First-principles data

AuGaTe2 (I-42d), on the lattice of AgGaTe2
functional: PBEsol
remark: without LO-TO splitting
top optical phonon: 198 cm-1